Computed values

According to r2SCAN, a neutral Ba vacancy defect (Vac<sub>Ba</sub>) in Ba<sub>2</sub>Au<sub>4</sub>AgSi<sub>3</sub> [P-4m2, no. 115] (30-site supercell) has a mean outward displacement of first-shell atoms from the defect site of -0.080 Å and a max. displacement of host atoms of 0.843 Å.
According to r2SCAN, a neutral Ru vacancy in Y3Ru2Al9 [Immm] (28-atom cell) has a mean outward displacement of first-shell atoms from the defect site of 0.024 Å and a max. displacement of host atoms of 0.096 Å.